AM05 gives TiW4Ru5 in P4/mmm a density of states N(E) averaged over approximately EF ± 0.2 eV of 0.840 states/eV per atom.